the aqueous cleavage of the W-O bond of WO2(OH)-OWO2OH (a cluster model of WO3) by OH⁻, 2 further explicit waters, etchant at 1 mol/L, hydrolysis by ωB97M-V/C-PCM//B3LYP-D4 (remark: this method missed its lab check; includes the metal's uptake of water; the metal may hold too few waters; forms with a further bridge, which can be much lower, were left out) -> complexation free energy at 25 °C (reactant complex minus separated reactants) -128.6 kJ/mol, Gibbs energy of activation Δ‡G from separated reactants (tungsten–oxygen bond cleavage, T = 25 °C) -134.2 kJ/mol, relative free energy of the product complex (PC) at 25 °C, with the sum of the isolated reactants set to zero -131.3 kJ/mol
gas-phase reaction Ni(dmamp)2 + H2O → Ni(OH)(dmamp) + Hdmamp, dmamp: 1-dimethylamino-2-methyl-2-propoxo by transition-state theory on r2SCAN-D4//PBE0-D3(BJ) (remark: not checked against measurements; the saddle lies below the separated products; a ground state's spin is unsure; the program warned about an electronic state; the products need a change of spin; the barrier from the reactants' complex may be much higher) -> log10 of the pseudo-first-order rate constant in s⁻¹ at 100 Pa of co-reactant and 200 °C -1.7, log10 of the pseudo-first-order rate constant in s⁻¹ at 100 Pa of co-reactant and 300 °C -0.9, log10 of the pseudo-first-order rate constant in s⁻¹ at 100 Pa of co-reactant and 400 °C -0.4
WN [Pm-3m], H trapped at a vacancy of W, H next to 3 W, host N displaced off the lattice sites by r2SCAN (remark: not checked against measurements) -> interstitial H–vacancy binding energy without zero-point correction (positive = attractive) 0.81 eV, E_bind(H_i–vacancy) incl. ZPE (attraction positive) 0.76 eV
uncovered monoclinic HfO2 (001), etch step CF3I(g) → CF3 (on 1 O) + I (on 2 Hf) (CF3I breaking its C-I bond), periodic surface cell, 1.06 nm² in area by HSE06-D3(BJ)//r2SCAN+rVV10 (remark: not checked against measurements; the surface is metastable, as it has a lower form) -> barrier height measured from the adsorbed state 1.89 eV, ETS − E_separated reactants 1.09 eV, transition-state energy relative to the final state, ETS − EFS 4.46 eV, max_(i<j) (Ej − Ei) along the reaction path 1.89 eV
the reaction Zn(C2H5)* + H* → Zn* + C2H6* on W(110) by r2SCAN+rVV10//rev-vdW-DF2 (remark: this method puts whole depositions too far uphill) -> energy of reaction with all species adsorbed separately 0.24 eV
gas-phase reaction Zr(NMe2)3(Me-amd) → Zr(NMe2)2(Me-amd) + NMe2, Me-amd: N,N'-dimethylacetamidinato by a collision-limit estimate on PBE0-D3(BJ) (remark: not checked against measurements) -> log10 of an upper bound on the high-pressure rate constant in s⁻¹ at 200 °C -16.9, log10 of an upper bound on the high-pressure rate constant in s⁻¹ at 300 °C -10.4, log10 of an upper bound on the high-pressure rate constant in s⁻¹ at 400 °C -5.9
gas-phase dissociation n-C3F7⁻ → C2F5 + CF2⁻, parent molecule: heptafluoropropyl radical by ωB97M-V//ωB97X-D3(BJ) (remark: not checked against measurements) -> dissociation energy D_0 4.11 eV
Si2H6 on O-precovered Mo(110) (half monolayer, threefold hollows, 2×1 periodicity), 0.89 intact molecules per nm² by RPBE (remark: partly dissociated, with a bond stretched by over 18%) -> min. d(Si–Mo), adsorbate Si to surface Mo 2.59 Å
TaP [I41md], free-standing 1.24 nm diameter [110] nanowire, 36 atoms per repeat, as Ta18P18 by RPBE on rescaled r2SCAN geometries (remark: this method missed its lab check on elements' work functions; partly reconstructed from the ideal cut) -> work function 4.33 eV
SiCl3CH3 adsorbed on Si-terminated C49-TiSi2(021) (axes a < c < b) by rev-vdW-DF2 (remark: this method missed its lab check on binding energies) -> adsorption Gibbs free energy ΔG_ads(T, p) at T = 200 °C and p = 10 Pa, harmonic approximation 0.82 eV, adsorption Gibbs free energy ΔG_ads(T, p) at T = 300 °C and p = 10 Pa, harmonic approximation 1.06 eV, adsorption Gibbs free energy ΔG_ads(T, p) at T = 400 °C and p = 10 Pa, harmonic approximation 1.29 eV
Si–O bond cleavage by NH3 in the low-k organosilicate cluster model Si(CH3)(OH)2-OSiH3 in aqueous solution, 3 added explicit waters, c(etchant) = 1 mol/L, along the associative path by ωB97M-V/SMD//B3LYP-D4 (remark: this method missed its lab check) -> in vacuo electronic energy contribution to the free energy of activation at 25 °C 77.1 kJ/mol, implicit solvation term in ΔG‡ (25 °C) -40.6 kJ/mol, zero-point energy contribution to the Gibbs free energy of activation at 25 °C 16.8 kJ/mol, finite-temperature enthalpy correction to the Gibbs free energy barrier (without ZPVE) at 25 °C -6.3 kJ/mol, −TΔS contribution to ΔG‡ at 25 °C 65.1 kJ/mol
low-density amorphous InGaZnO4 (5.24 g/cm³), Zn atom (bonded to 4 O at 1.88 to 2.07 Å), pristine structure from quench run 4 by LAK on r2SCAN geometries (remark: such values missed their lab check; a learned potential made the glass) -> QCC C_Q for Zn-67 -28.8 MHz
breaking of the Si-O bond of SiF3-OH by acid hydrolysis with H3O⁺ as the aqueous etchant, 3 added explicit waters, c(etchant) = 1 mol/L, along the associative path by ωB97M-V/SMD//B3LYP-D4 (remark: this method missed its lab check; probably too high, as the hydronium must stay beside the bond) -> in vacuo electronic energy contribution to the free energy of activation at 25 °C 128.1 kJ/mol, implicit solvation term in ΔG‡ (25 °C) -132.5 kJ/mol, zero-point energy contribution to the Gibbs free energy of activation at 25 °C 13.8 kJ/mol, finite-temperature enthalpy correction to the Gibbs free energy barrier (without ZPVE) at 25 °C -8.9 kJ/mol, −TΔS contribution to ΔG‡ at 25 °C 69.8 kJ/mol
the gas-phase reaction TiBr4 + H2S → TiBr3(SH) + HBr by transition-state theory on ωB97M(2)//PBE0-D3(BJ) (remark: not checked against measurements; the barrier from the reactants' complex may be much higher) -> log10 of the pseudo-first-order rate constant in s⁻¹ at 100 Pa of co-reactant and 200 °C -7.6, log10 of the pseudo-first-order rate constant in s⁻¹ at 100 Pa of co-reactant and 300 °C -5.6, log10 of the pseudo-first-order rate constant in s⁻¹ at 100 Pa of co-reactant and 400 °C -4.2
CO adsorption on the pristine TiN(111) slab with Ti termination, 1.08 intact molecules per nm² by vdW-DF2 -> min. d(C–Ti), adsorbate C to surface Ti 2.00 Å
Nb (bcc) sigma-5 (210)[001] symmetric tilt boundary containing Co, A = 0.98 nm² per solute by RPBE (remark: only its sign in r2SCAN was checked against measurements; the two sides sheared, so it depends on the coverage) -> Rice-Wang change in cleavage work per impurity atom (negative when embrittling), impurity at its minimum-energy site on either cleaved surface 0.60 eV
Os-rich 1/2[1 -1 1](1 0 0) APB in CsCl-type OsAl by r2SCAN -> excess volume per area (against the perfect crystal with as many atoms) 0.21 Å, closest Al-Al approach 2.91 Å, shortest Al–Os interatomic distance 2.54 Å, closest Os-Os approach 2.65 Å
product complex of the gas-phase ligand exchange AlH(CH3)2 + AlH3 → AlH2(CH3) + AlH2(CH3), total electron spin 0 by ωB97X-D3(BJ) -> ΔS(298 K, 1 bar) relative to separated reactants -160.5 J/(mol K), additional inter-reactant Al–Al bond distance 2.59 Å, Mayer bond order of the additional Al–Al bond between the two reactants 0.35, r(Al–H) for the extra bond linking the two reactants 1.74 Å, Mayer bond index of the additional Al–H bond joining the two reactants 0.47, net charge of the first reactant fragment from Hirshfeld population analysis 0.00 e
IrCl3(a) + AlH2(a) → AlH2Cl(a) + IrCl2(a) on an Ir(111) surface by optB88-vdW//rev-vdW-DF2 (remark: this method puts whole depositions too far uphill; a bond is so stretched that an adsorbate may be little more than its pieces) -> energy of reaction with all species adsorbed separately -1.34 eV
F/RuSi(110) with mixed Ru/Si termination (CsCl-type), slab area 0.97 × 10⁻¹⁴ cm² per cell by RPBE//rev-vdW-DF2 (remark: not checked against measurements; the surface itself rearranges) -> mean formation energy per adsorbate at 12.3 per nm², against F2(g) -2.94 eV
β-Ga2O3 (space group C2/m) doped with 6.3×10²⁰ cm⁻³ Cl substituting for 1.11% of the O, periodic array of neutral dopants, site beside 3 Ga (1 of them tetrahedral), at the undoped r2SCAN lattice by r2SCAN (remark: not checked against measurements) -> change in the Fermi level's height above the CBM on including SOC (rigid bands of the undoped host filled with as many electrons) 0.000 eV
gaseous B(OH)2, name: dihydroxoboron by PBE0-D3(BJ)//ωB97X-D3(BJ) (remark: not checked against measurements) -> vertical ionization energy 8.60 eV, ionization energy (adiabatic) 6.86 eV, EA_v 0.12 eV, adiabatic electron affinity EA_ad 0.33 eV, negative-ion vertical detachment energy 0.65 eV
gaseous AuCl, name: gold monochloride by r2SCAN-D4//ωB97X-D3(BJ) (remark: not checked against measurements; includes a large, rough spin-orbit shift) -> vertical ionization energy 10.27 eV, ionization energy (adiabatic) 10.28 eV
gas-phase reaction Ti(OMe)3(OtBu) → Ti(OH)(OMe)3 + Me2C=CH2 by CCSD(T)//PBE0-D3(BJ) (remark: not checked against measurements) -> ΔH_rxn at 298 K 77.8 kJ/mol
bare Co(0001), reaction MoO2Cl2 → MoOCl2* + O*, 0.84 nm² cell, gas at 10 Pa by transition-state theory on rev-vdW-DF2//r2SCAN+rVV10 (remark: this method missed its lab check on sticking probabilities; with estimated vibrations) -> log10 of the rate constant from the adsorbed state in s⁻¹ at 250 °C 5.5
dissociation of [Co(HSO4)(H2O)5]⁺ into [Co(SO4)(H2O)5] and H⁺ in aqueous solution, ligand, in any protonation state: sulfate by LC-ωPBE-D3(BJ)/SMD//B3LYP-D4 with no outer waters and a literature proton hydration energy (remark: the same calculation in ωB97M-V/SMD missed its lab check; the method's mean absolute error on like measurements is 4.1 log units) -> acidity constant pK_a at 25 °C -1.5
gas-phase dissociation Mo(vinyl)F5⁻ → MoF5 + C2H3⁻ by ωB97M-V//ωB97X-D3(BJ) (remark: not checked against measurements) -> dissociation energy D_0 4.39 eV
the aqueous cleavage of the B-O bond of B(OH)2-OSi(OH)3 (a cluster model of borosilicate glass) by H3PO4, 3 further explicit waters, etchant at 1 mol/L, associative path by r2SCAN-D4/SMD//B3LYP-D4 (remark: this method missed its lab check) -> ΔG‡ at 25 °C (maximum rise in G from the reactants or any prior minimum) 40.7 kJ/mol, lg(k/s⁻¹) per bond from Eyring theory at 25 °C and c(etchant) = 1 mol/L 5.7
OH-terminated 4H-SiC(0001) (one OH per surface Si atom), etch step (*C)3Si(OH) + HF(g) → (*C)3SiF + H2O(g) (HF replacing OH), simulation box with 0.98 nm² in-plane area by RPBE//r2SCAN+rVV10 (remark: not checked against measurements; on the hexagonally stacked one of this polytype's two terraces) -> ΔE_ads prior to reaction (< 0 when bound) -0.18 eV, E(separated products) − E(separated reactants) -0.29 eV, energy change on forming the adsorbed products from the separated reactants -0.38 eV, desorption energy E_des of the volatile product 0.09 eV
amorphous In-Ga-Zn oxide (In:Ga:Zn = 4:1:1), Zn atom (bonded to 4 O at 1.97 to 2.05 Å), defect-free, quenched sample 4 by LAK on r2SCAN geometries (remark: such values missed their lab check; a learned potential made the glass) -> QCC C_Q for Zn-67 -15.7 MHz
isolated Bi atom on a suspended pristine 1H-WSe2 monolayer by rev-vdW-DF2 on r2SCAN+rVV10 geometries (remark: the same calculation in r2SCAN+rVV10 missed its lab check) -> E_sheet + E_free atom − E_sheet+atom at the most stable site 0.33 eV, transition-state energy for penetration relative to the free atom 5.96 eV
the gas-phase dissociation ReO2Br → ReOBr + O by B2GP-PLYP-D3(BJ)//ωB97X-D3(BJ) (remark: not checked against measurements) -> bond strength (BDE, 0 K) 7.05 eV